Simulation summary

When a (1 1 0)-oriented cubic Laves phase Cr2Nb surface (outermost layer Cr, subsurface NbCr) is calculated with r²SCAN, the workfunction is 4.2 eV.

We ran r²SCAN on a (1 0 0)-oriented MgSc2Si2 surface (P4/mbm) (outermost layer half a layer of Mg, subsurface Si) and found that its workfunction is 4.0 eV.

When a (1 0 0)-oriented Tl2PdEu surface (Cmcm) (outermost layer Tl2PdEu, subsurface Tl2PdEu) is calculated with r²SCAN, the workfunction is 3.5 eV.

We ran r²SCAN on a (0 1 0)-oriented In3Pd5 surface (Pbam) (outermost layer Pd, subsurface In) and found that its workfunction is 4.3 eV.

When a (1 0 3)-oriented Ga2IrRhSr surface (I-4m2) (outermost layer Rh, subsurface Ga) is calculated with r²SCAN, the workfunction is 4.0 eV.

We ran r²SCAN on a (0001)-oriented Zn3NiY3Ge2 surface (P-62m) (outermost layer Zn3Ge2, subsurface Y3Ni) and found that its workfunction is 4.8 eV.

We ran r²SCAN on a (1 0 0)-oriented surface of florenskyite (FeTiP) (outermost layer Fe, subsurface P) and found that its workfunction is 4.1 eV.

We ran r²SCAN on a (0 0 1)-oriented V2Se surface (C2/m) (outermost layer VSe, subsurface Se) and found that its workfunction is 3.8 eV.

When a (1 0 0)-oriented SnPdPt2 surface (P4/mmm) (outermost layer half a layer of PtPd, subsurface PtSn) is calculated with r²SCAN, the workfunction is 4.8 eV.

When a (1 1 1)-oriented Cu3Ti3O surface (Fd-3m) (outermost layer 3 Ti, subsurface CuO3) is calculated with r²SCAN, the workfunction is 3.5 eV.

When the (001) surface of RhBi2 (P21/c) (ending in Bi over Bi and Rh) is calculated with r²SCAN, the workfunction is 4.3 eV.

When a (0 0 1)-oriented La6SbP2Se3 surface (C2/m) (outermost layer half a layer of Sb, subsurface La) is calculated with r2SCAN+rVV10, the workfunction is 3.6 eV.

We ran r²SCAN on a (0 1 1)-oriented Co4HfSc3 surface (Pmmm) (outermost layer ScCo, subsurface ScCo and HfCo) and found that its workfunction is 3.4 eV.

When a (3 3 1)-oriented IrIn8O8 surface (Fm-3m) (outermost layer O, subsurface half a layer of In, O, 2 O, half a layer of In and Ir) is calculated with r²SCAN, the workfunction is 5.2 eV.

When the (0001) surface of Ti2S3 (R-3) (ending in 3 S over 3 Ti) is calculated with r²SCAN, the workfunction is 5.6 eV.

We ran r²SCAN on a (01-12)-oriented CuIr2Ba surface (R3m) (outermost layer Ir, subsurface BaIr) and found that its workfunction is 4.1 eV.

We ran r²SCAN on a (1 1 0)-oriented InY3O surface (Pm-3m) (outermost layer YInO, subsurface 2 Y) and found that its workfunction is 3.0 eV.

When a (1 1 0)-oriented TiInCuS4 surface (Imma) (outermost layer Cu, subsurface InTiS4) is calculated with r²SCAN, the workfunction is 5.2 eV.

We ran r²SCAN on the (001) surface of Y3Ir2Ge3 (Cmcm) (ending in YGe over Y) and found that its workfunction is 3.4 eV.

We ran r²SCAN on the (110) surface of Mg2CrIr5B2 (P4/mbm) (ending in half a plane of Cr over MgIr2) and found that its workfunction is 4.3 eV.

We ran r²SCAN on a (2 1 0)-oriented Hf3MgN4 surface (Pm-3m) (outermost layer half a layer of Hf2N2, subsurface MgHfN2) and found that its workfunction is 2.5 eV.

When a (1 0 0)-oriented skutterudite RhAs3 surface (outermost layer As, subsurface As and Rh) is calculated with r²SCAN, the workfunction is 5.2 eV.

We ran r²SCAN on a (3 1 0)-oriented surface of Ga-1212 (GaCu2PrSr2O7) (outermost layer Cu, subsurface Ga) and found that its workfunction is 3.7 eV.

We ran r²SCAN on a (0 0 1)-oriented Mg7La4Ge6 surface (C2/m) (outermost layer half a layer of Mg, subsurface LaMg) and found that its workfunction is 2.9 eV.

When a (1 0 0)-oriented Rh5ScY4 surface (P4/mmm) (outermost layer Y4Sc, subsurface 5 Rh) is calculated with r²SCAN, the workfunction is 3.4 eV.

When a (10-10)-oriented Zn3Ag2Y surface (P6/mmm) (outermost layer half a layer of Ag, subsurface YZn) is calculated with r²SCAN, the workfunction is 3.8 eV.

When a (0001)-oriented Ti5In2N3 surface (R-3m) (outermost layer In, subsurface Ti and N) is calculated with r²SCAN, the workfunction is 4.0 eV.

When the (001) surface of Ba2AgAu4Sb3 (P-4m2) (ending in half a plane of Au over Sb) is calculated with r2SCAN+rVV10, the workfunction is 4.9 eV.

When a (1 0 3)-oriented Ni5Co surface (P4/mmm) (outermost layer Ni5Co, subsurface Ni5Co) is calculated with r²SCAN, the workfunction is 4.9 eV.

We ran r²SCAN on a (1 1 1)-oriented Pd4LaSr surface (F-43m) (outermost layer half a layer of Sr, subsurface Pd) and found that its workfunction is 3.3 eV.

We ran r²SCAN on a (0 0 1)-oriented AlZr4C2 surface (Cmcm) (outermost layer half a layer of ZrAl, subsurface Zr) and found that its workfunction is 3.6 eV.

When a (0001)-oriented Ga3Ti5 surface (P63/mcm) (outermost layer 2 Ti, subsurface Ti3Ga3) is calculated with r²SCAN, the workfunction is 3.0 eV.